formula, case, method, remark, initial-state Ga 1s core-level shift (CLS) from the mean Ga binding energy in the defect-free film [eV], defect-induced initial-state shift in the Ga 1s binding energy of the same atom [eV]
a-InGaZnO4 cooled at a rate of 3 × 10¹² K/s, "Ga atom (bonded to 4 O; 2.86 Å from the defect) at an O vacancy (charge 0; the missing O was bonded to 1 Ga and 2 Zn; nearest metals Ga at 1.4 Å, Zn at 1.8 Å, Zn at 1.9 Å, Ga at 2.9 Å and Ga at 3.0 Å)", r2SCAN, not checked against measurements; a learned potential made the glass; with the core hole its sign may differ, 0.04, 0.00